Compound; Symmetry; Method; Computed band gap [eV]
MgPa₈S₁₇; C2/m, No. 12; HSE06 hybrid DFT; 1.57
BaLa₂MgO₅; Immm, No. 71; HSE06 hybrid DFT; 4.02
CaICl; Pnma; r2SCAN+rVV10; 4.60
Zn₂V₄O₉; P-1, No. 2; HSE06 hybrid DFT; 0.68
K₃AgAu₂Cl₉; P-3m1, No. 164; r2SCAN+rVV10; 0.00
Ba₂Zr₆O₁₃; C2/m, No. 12; HSE06 hybrid DFT; 0.00
Rb₆AuBr₅; C2/m, No. 12; HSE06 hybrid DFT; 4.50
TlMnMoO₆; P312, No. 149; r2SCAN+U; 0.00
Li2TiS3; C2/m; HSE06 hybrid DFT; 1.63
K₂LiUTe₄; P2/m, No. 10; HSE06 hybrid DFT; 1.03
CsRb₃Bi₂O₅; Cm, No. 8; HSE06 hybrid DFT; 4.01
C₁₀H₂₂MgN₄O₁₆P₄; P-1, No. 2; HSE06 hybrid DFT; 5.77